When Ba2Pt2Ge in C2/c is calculated with DFT (r2SCAN), the cell volume per atom is 25.8 Å^3/atom.